Computed values

crystal; case; theory; ¹³C hyperfine tensor eigenvalue with the smallest absolute value [MHz]; ¹³C hyperfine tensor eigenvalue with the second-largest absolute value [MHz]; ¹³C hyperfine principal value A_zz (largest in magnitude) [MHz]; core polarisation term of the ¹³C isotropic HFCC [MHz]
3C-silicon carbide; complex formed by carbon on the silicon site and a nitrogen-for-carbon substitution (C_{Si}–N_{C}), 3C polytype, charge 0, spin 1/2, about C3v symmetry, nucleus: C with 4 Si at 1.88 to 1.89 Å, 5.12 Å from the atom with the most spin; HSE06 hybrid DFT; 9.44; 9.44; 9.81; 0.19